{"compound": "SiO2 on Si0.75Ge0.25(001) strained to Si", "system": "Si dangling bond (backed by two Si and one Ge, a centre of the Pb family) with added CH3 near the interface, 0.9 Å into the Si0.75Ge0.25 from interface 1", "method": "HSE06", "remark": "one site in one model; shallow levels aren't counted; a lower structure may be missing; its depth differs with its charge", "charge state stable throughout the band gap of Si0.75Ge0.25 [e]": 0.00}